DFT results

r2SCAN with spin–orbit coupling + Boltzmann transport with a constant mean free path predicts that B2 TiOs (Pm-3m) (r2SCAN structure) (remark: the same calculation in r2SCAN missed its lab check) has an ordinary weak-field Hall coefficient at 295 K (negative if electron-like) of 2.61 ×10⁻¹⁰ m³/C. PBEsol + Boltzmann transport with a constant relaxation time gives NaCu4S4 (No. 164) (structure optimized with r2SCAN) (remark: the same calculation in r2SCAN missed its lab check on Hall coefficients for a constant mean free path; so anisotropic that a polycrystal's value can lie far from the mean; numerically unsure, as it hardly conducts in one direction) an ordinary weak-field Hall coefficient at 295 K (negative if electron-like) (field along a) of 10.1 ×10⁻¹⁰ m³/C, an ordinary weak-field Hall coefficient at 295 K (negative if electron-like) (field along c) of 10.7 ×10⁻¹⁰ m³/C and an ordinary weak-field Hall coefficient at 295 K (negative if electron-like) (averaged over directions) of 10.3 ×10⁻¹⁰ m³/C. PBEsol + Boltzmann transport with a constant mean free path gives SrPdTl2 (No. 63) (after r2SCAN structural relaxation, unit cell with a < c < b) (remark: the same calculation in r2SCAN missed its lab check; a component's sign depends on the scattering that is assumed) an ordinary weak-field Hall coefficient at 295 K (negative if electron-like) (field along a) of -2.31 ×10⁻¹⁰ m³/C, an ordinary weak-field Hall coefficient at 295 K (negative if electron-like) (field along b) of -0.561 ×10⁻¹⁰ m³/C, an ordinary weak-field Hall coefficient at 295 K (negative if electron-like) (field along c) of -1.67 ×10⁻¹⁰ m³/C and an ordinary weak-field Hall coefficient at 295 K (negative if electron-like) (averaged over directions) of -1.51 ×10⁻¹⁰ m³/C. LAK + Boltzmann transport with a constant mean free path predicts that PtTe (R-3m) (r2SCAN structure) (remark: the same calculation in r2SCAN missed its lab check; without dispersion, so weakly bound layers or chains may lie too far apart) has an ordinary weak-field Hall coefficient at 295 K (negative if electron-like) (field along a) of 1.65 ×10⁻¹⁰ m³/C, an ordinary weak-field Hall coefficient at 295 K (negative if electron-like) (field along c) of 2.12 ×10⁻¹⁰ m³/C and an ordinary weak-field Hall coefficient at 295 K (negative if electron-like) (averaged over directions) of 1.80 ×10⁻¹⁰ m³/C. LAK + Boltzmann transport with a constant mean free path predicts that D024 ZrPt3 (No. 194) (structure optimized with r2SCAN) (remark: the same calculation in r2SCAN missed its lab check; a component's sign depends on the scattering that is assumed; so anisotropic that a polycrystal's value can lie far from the mean) has an ordinary weak-field Hall coefficient at 295 K (negative if electron-like) (field along a) of -10.2 ×10⁻¹⁰ m³/C, an ordinary weak-field Hall coefficient at 295 K (negative if electron-like) (field along c) of 34.1 ×10⁻¹⁰ m³/C and an ordinary weak-field Hall coefficient at 295 K (negative if electron-like) (averaged over directions) of 4.55 ×10⁻¹⁰ m³/C. PBEsol + Boltzmann transport with a constant relaxation time gives YPtIn (No. 189) (structure optimized with r2SCAN) (remark: the same calculation in r2SCAN missed its lab check on Hall coefficients for a constant mean free path; so anisotropic that a polycrystal's value can lie far from the mean) an ordinary weak-field Hall coefficient at 295 K (negative if electron-like) (field along a) of 2.61 ×10⁻¹⁰ m³/C, an ordinary weak-field Hall coefficient at 295 K (negative if electron-like) (field along c) of 16.8 ×10⁻¹⁰ m³/C and an ordinary weak-field Hall coefficient at 295 K (negative if electron-like) (averaged over directions) of 7.34 ×10⁻¹⁰ m³/C. PBEsol + Boltzmann transport with a constant mean free path predicts that ScRu6P4 (No. 187) (structure optimized with r2SCAN) (remark: the same calculation in r2SCAN missed its lab check; a component's sign depends on the scattering that is assumed; so anisotropic that a polycrystal's value can lie far from the mean) has an ordinary weak-field Hall coefficient at 295 K (negative if electron-like) (field along a) of 0.838 ×10⁻¹⁰ m³/C, an ordinary weak-field Hall coefficient at 295 K (negative if electron-like) (field along c) of -1.42 ×10⁻¹⁰ m³/C and an ordinary weak-field Hall coefficient at 295 K (negative if electron-like) (averaged over directions) of 0.084 ×10⁻¹⁰ m³/C. r2SCAN + Boltzmann transport with a constant relaxation time gives LaAu (No. 62) (relaxed using the r2SCAN functional, b the shortest axis and a the longest) (remark: this method missed its lab check on Hall coefficients for a constant mean free path; a component's sign depends on the scattering that is assumed) an ordinary weak-field Hall coefficient at 295 K (negative if electron-like) (field along a) of 7.11 ×10⁻¹⁰ m³/C, an ordinary weak-field Hall coefficient at 295 K (negative if electron-like) (field along b) of -2.30 ×10⁻¹⁰ m³/C, an ordinary weak-field Hall coefficient at 295 K (negative if electron-like) (field along c) of -7.89 ×10⁻¹⁰ m³/C and an ordinary weak-field Hall coefficient at 295 K (negative if electron-like) (averaged over directions) of -1.02 ×10⁻¹⁰ m³/C. PBEsol + Boltzmann transport with a constant relaxation time predicts that CaHg3 (No. 194) (structure optimized with r2SCAN) (remark: the same calculation in r2SCAN missed its lab check on Hall coefficients for a constant mean free path; a component's sign depends on the scattering that is assumed) has an ordinary weak-field Hall coefficient at 295 K (negative if electron-like) (field along a) of -1.51 ×10⁻¹⁰ m³/C, an ordinary weak-field Hall coefficient at 295 K (negative if electron-like) (field along c) of 0.058 ×10⁻¹⁰ m³/C and an ordinary weak-field Hall coefficient at 295 K (negative if electron-like) (averaged over directions) of -0.989 ×10⁻¹⁰ m³/C. r2SCAN + Boltzmann transport with electron-phonon scattering gives B2 OsAl (remark: this method missed its lab check on Hall coefficients for a constant mean free path) an ordinary weak-field Hall coefficient at 295 K (negative if electron-like) of 1.22 ×10⁻¹⁰ m³/C and a phonon-limited Hall mobility at 295 K of 19 cm²/(V s). r2SCAN with spin–orbit coupling + Boltzmann transport with a constant mean free path gives ZrGeTe (No. 129) (structure optimized with r2SCAN) (remark: the same calculation in r2SCAN missed its lab check; so anisotropic that a polycrystal's value can lie far from the mean) an ordinary weak-field Hall coefficient at 295 K (negative if electron-like) (field along a) of -21.6 ×10⁻¹⁰ m³/C, an ordinary weak-field Hall coefficient at 295 K (negative if electron-like) (field along c) of 1.81 ×10⁻¹⁰ m³/C and an ordinary weak-field Hall coefficient at 295 K (negative if electron-like) (averaged over directions) of -13.8 ×10⁻¹⁰ m³/C. r2SCAN with spin–orbit coupling + Boltzmann transport with a constant relaxation time predicts that AuCu3-type YIn3 (structure optimized with r2SCAN) (remark: the same calculation in r2SCAN missed its lab check on Hall coefficients for a constant mean free path) has an ordinary weak-field Hall coefficient at 295 K (negative if electron-like) of -3.61 ×10⁻¹⁰ m³/C.